With HSE06-D3//r2SCAN+rVV10, we obtain for acetic acid adsorbed on bare anatase TiO2(001) (coverage 0.78 per nm², reacted: split into C2H3O2 (on Ti) and H (on O), 1 O-H bond opened) (remark: the real surface's reconstruction is left out; the surface is metastable, as it has a lower form; other products may be lower) a reactive adsorption energy relative to the gas-phase molecule (negative = exothermic) of -2.95 eV. With rev-vdW-DF2, we obtain for the band of the bend of NH bonded to three Ta (the 3rd highest in wavenumber of 3 such; 11 modes per cell) on θ-TaN(0001), with a full layer of NH in the places of the next N (in-plane cell area of 0.9 nm²) (remark: not checked against measurements; an idealized termination) an infrared intensity per cell for polarization perpendicular to the surface of 0.0 km/mol. Calculations on the aqueous conversion of [VO(C2H5O7P2)(OH)(H2O)2]²⁻ (distorted octahedral, doublet, ligand bound by 2 phosphoryl O, protonated at alcohol O and phosphoryl O) to [VO(C2H5O7P2)(OH)(H2O)]²⁻ (square pyramidal, doublet, ligand bound by 2 phosphoryl O, protonated at alcohol O and phosphoryl O) (balanced by liquid water; ligand, in any protonation state: 1-hydroxyethane-1,1-diphosphonate) with r2SCAN-D4/SMD//B3LYP-D4 with no outer waters (remark: not checked against measurements) yield a standard ΔG at 25 °C of 4.7 kJ mol⁻¹. Calculations on interstitial Fe (Fe_i) in β-N4Si3 (defect charge +2, spin moment 4 μB, concentration 1·10²⁰ cm⁻³, neglecting scattering by free electrons and holes) with r2SCAN + T-matrix and Boltzmann transport (remark: this method missed its lab check on dopants that give free carriers; the defect's scattering is probably a little low; leaves out scattering by the defect's spin or reorientation; this method makes the pure crystal's conductivity far too high; rough, as an atom is too loosely held to be harmonic) yield a mean inverse phonon lifetime at 2 THz from defect-induced force-constant changes alone of 0.59 ns⁻¹, a mean inverse phonon lifetime at 3 THz from defect-induced force-constant changes alone of 7.4 ns⁻¹, a mean inverse phonon lifetime at 4 THz from defect-induced force-constant changes alone of 7.7 ns⁻¹, a mean inverse phonon lifetime at 6 THz from defect-induced force-constant changes alone of 40 ns⁻¹, a mean inverse phonon lifetime at 8 THz from defect-induced force-constant changes alone of 60 ns⁻¹ and a mean inverse phonon lifetime at 12 THz from defect-induced force-constant changes alone of 60 ns⁻¹. Calculations on a Pca2_1 Hf0.5Zr0.5O2 (001) slab in vacuum (6 cation layers) (polar axis c, Hf and Zr in alternating planes, 1×2 cell, with 2 OH⁻ on the positive face and 2 H⁺ on the negative face, doped with 1 Ba for Hf and 1 O vacancy per 53 Å² cell, dopants in the middle layers) with r2SCAN+rVV10 (remark: not checked against measurements; includes a rearrangement of a face; sensitive to the arrangement of H; its sign can depend on which middle layer the dopants took) yield a vacuum-level offset of the doped film minus that of the undoped film (positively polarized surface relative to negatively polarized surface) of -0.41 eV. With PBEsol on HSE06 geometries, we obtain for interstitial Mn (Mn_i) in zinc-blende Si0.5Ge0.5 in F-43m (an ordered alloy, charge +2, spin 5/2, about Td symmetry, nucleus: Mn with 4 Si at 2.51 to 2.52 Å and 6 Ge at 2.83 Å, part of the defect and with the most spin) (remark: transition-metal guests' couplings missed their lab check; the orbital term is left out, and may be large) an isotropic part of the manganese-55 hyperfine interaction of -69.2 MHz and an A_aniso(⁵⁵Mn) (A∥ = A_iso + 2A_aniso) of 0.00 MHz. With HSE06 on r2SCAN geometries, we obtain for a Ga atom (bonded to 4 O; 3.04 Å from the defect) at an O vacancy (charge +2; the missing O was bonded to 2 Ga and 1 Zn; nearest metals Ga at 2.2 Å, Zn at 2.5 Å, Ga at 2.9 Å, Ga at 3.0 Å and Ga at 3.2 Å) in amorphous In-Ga-Zn oxide (In:Ga:Zn = 1:4:1) (remark: such values missed their lab check; a learned potential made the glass; includes a lasting rearrangement of the glass) a NQCC C_Q for Ga-71 of -9.1 MHz. Calculations on a defect pair of interstitial H and a N dopant on an O site (H_i–N_O) in hafnon (HfO4Si) (charge +2, atom: N with 1 H at 1.03 Å, 1 O at 1.51 Å, 1 Si at 1.83 Å and 1 Hf at 2.20 Å, part of the defect) with HSE06 ΔSCF on r2SCAN geometries (remark: such values missed their lab check) yield a N 1s BE shift referenced to the nitrogen-on-oxygen defect with charge -1 of 6.82 eV. Calculations on a metal with a share of the trapped electrons at an O vacancy (charge 0) in a-InGaZnO4 (cooling rate 3 K/ps) with HSE06 ΔSCF on r2SCAN geometries (remark: not checked against measurements; a learned potential made the glass) yield an avg. ΔBE(Ga 2p) (20 Ga sites, vs. mean Ga BE of the defect-free film) of -0.41 eV, a minimum Ga 2p core-level binding-energy shift over 20 Ga sites (relative to the Ga mean in the defect-free film) of -0.99 eV, an Eb(Ga 2p, highest of 20 Ga sites) − Eb(Ga 2p, defect-free film mean) of 0.09 eV and a Ga 2p binding energy shift scatter (1σ, 20 sites where the selected atom is Ga) of 0.29 eV. Calculations on nitrogen on the oxygen site near the SiO2/Si3N4 interface (d = 0.3 Å from interface 2 into a-Si3N4, local coordination 2 × Si) with DFT-HSE06 (remark: one site in one model; this method missed its lab check) yield a charge transition level above the a-Si3N4 VBM for 0 → -1, at the fixed geometry of the initial charge state of 2.61 eV, a structural relaxation energy after vertical charging, q = 0 to q = -1 of 1.14 eV, a charge transition level above the a-Si3N4 VBM for -1 → 0, at the fixed geometry of the initial charge state of 0.41 eV, a structural relaxation energy after vertical charging, q = -1 to q = 0 of 1.06 eV and a ΔQ = (Σ mi ΔR_i²)^½ between charge states 0 and -1 of 1.6 amu^½ Å. With DFT-r2SCAN, we obtain for a defect pair of a missing As atom and an O dopant on an As site (VAs–OAs) in AsGa (net magnetization 1 μB (q = -1), 0 μB (q = -2), metastable geometry for q = -1) (remark: one charge is never the lowest (negative U); the same atoms are lower as another defect; such values missed their lab check) a Franck–Condon relaxation energy in charge state -1 after a vertical transition from charge state -2 of 0.31 eV and a Franck–Condon relaxation energy in charge state -2 after a vertical transition from charge state -1 of 0.50 eV. Calculations on the gas-phase abstraction by Cl from Co(acetylacetonate)2, giving Co(CH3C(O)CHC(CH2)O)(acetylacetonate) + HCl (acac: acetylacetonate) with r2SCAN-D4//ωB97X-D3(BJ) (remark: the same calculation in ωB97M-V missed its lab check on transition metals' reaction enthalpies) yield an enthalpy of reaction at 298 K of -61.0 kJ mol⁻¹.